Simulation summary

PBEsol run on ordered TiGa0.5Al0.5 (Pmmm) (remark: doubtful: it includes the strain energy of another functional's geometry) finished: formation energy from the elements = -0.46 eV per atom
r2SCAN+D3(BJ) run on SnPbSi4C3Ge3 (Cm) (remark: doubtful: it includes the strain energy of another functional's geometry) finished: formation energy from the elements = 0.45 eV per atom
r2SCAN run on tantalum niobium silicide (Ta2NbSi6) (C222) (remark: doubtful: it includes the strain energy of another functional's geometry) finished: formation energy from the elements = -0.47 eV per atom
PBE+D3(BJ) run on titanium tin selenide (TiSn3Se8) (P2/m) finished: formation energy from the elements = -0.50 eV per atom